DFT results

crystal & space group & system & method & remark & result \\
\hline
SnSi3C4 & P-43m, no. 215 & +1.6% uniaxial strain along [111], other dimensions held & GFN1-xTB (tight binding) & doubtful & hole mass (harmonic mean over directions) 1.034 m_e \\
CoRh & P4/mmm, no. 123 & at 3 GPa & GGA-PBE & - & lattice constant a 2.648 Å; lattice constant c 10.66 Å; density 10.79 g/cm³; mean distance to the nearest neighbour 2.535 Å; shortest distance from Rh to its first shell of neighbours 2.601 Å; longest distance from Rh to its first shell of neighbours 2.695 Å \\
SnC2Si9 & P3, no. 143 & +2% biaxial strain in the (0001) plane & PET-OMAD-S (machine-learned potential) & - & energy relative to the unstrained cell 10.25 meV/atom; mean in-plane stress, positive in tension 4.706 GPa \\
Sc2TiAlO6 & P4/mmm, no. 123 & - & GGA-PBE & - & volume 10.6 Å³ per atom \\